Task: estimate the PBEsol result for LaAlSi2 in P-3m1.
Answer: resistivity from phonons at 300 K (in the basal plane) 18.36 μΩ cm, resistivity from phonons at 300 K (along c) 117.8 μΩ cm, electron-phonon coupling constant λ 0.322 and electrons' mean free path at 300 K 9.916 nm

Q: What does AM05 give for Ag7Al in Fm-3m, cubic?
A: The volume is 16 Å³ per atom.

Task: estimate the PBEsol result for AsBaISr in R3m, rhombohedral (remark: without LO-TO splitting).
Answer: top optical phonon 146 cm⁻¹

Task: estimate the HSE06 result for K2NaSbO4 in I-4.
Answer: calculated band gap 4.4 eV